Computed values

Crystal  Symmetry  Case  Functional  Remark  Result
zinc-blende Ge0.5Si0.5  F-43m  W interstitial (W_i), ordered model, neutral  GGA-PBEsol  from a small supercell, whose images affect the defect strongly; the force constants are rough  on-site force constant of W (in any direction) 15.4 eV/Å²
zinc-blende BP  F-43m  W on B's site, charge -1  HSE  from a small supercell, whose images affect the defect strongly  on-site force constant of W (in any direction) 34.2 eV/Å²
α-aluminium oxide  R-3c  W substituting for Al (W_Al), neutral, 3 unpaired electrons  GGA-PBEsol  -  on-site force constant of W (softest direction) 31.8 eV/Å²; on-site force constant of W (intermediate direction) 37.6 eV/Å²; on-site force constant of W (stiffest direction) 37.6 eV/Å²
4H-carborundum  P63mc  W substituting for C (W_C), 4H polytype, hexagonal (h) C site, neutral, W relaxed off the site, like an interstitial beside a vacancy  r²SCAN  -  on-site force constant of W (softest direction) 21.7 eV/Å²; on-site force constant of W (intermediate direction) 35.6 eV/Å²; on-site force constant of W (stiffest direction) 42.0 eV/Å²
zinc-blende indium(III) phosphide  F-43m  W substituting for In (W_In), charge +1, 2 unpaired electrons  r²SCAN  -  on-site force constant of W (in any direction) 18.0 eV/Å²
zinc-blende aluminium arsenide  -  W substituting for Al (W_Al), charge +1, 2 unpaired electrons  HSE  -  on-site force constant of W (in any direction) 16.6 eV/Å²
cubic boron monoarsenide  -  W substituting for B (W_B), charge -1, W relaxed off the site, like an interstitial beside a vacancy  HSE  rough, as its electronic state depends on the k-points; rough, as it relaxed to another structure than r2SCAN's; that move may be an artifact of one k-point  on-site force constant of W (softest direction) 26.5 eV/Å²; on-site force constant of W (intermediate direction) 28.5 eV/Å²; on-site force constant of W (stiffest direction) 43.0 eV/Å²
rutile SnO2  P42/mnm  W on Sn's site, charge +2  GGA-PBEsol  -  on-site force constant of W (softest direction) 27.4 eV/Å²; on-site force constant of W (intermediate direction) 31.4 eV/Å²; on-site force constant of W (stiffest direction) 42.4 eV/Å²
zinc-blende gallium(III) arsenide  -  W interstitial (W_i), neutral  r²SCAN  -  on-site force constant of W (in any direction) 11.3 eV/Å²
wurtzite AlN  P63mc  W on Al's site, charge +3  GGA-PBEsol  -  on-site force constant of W (softest direction) 41.8 eV/Å²; on-site force constant of W (intermediate direction) 51.3 eV/Å²; on-site force constant of W (stiffest direction) 51.3 eV/Å²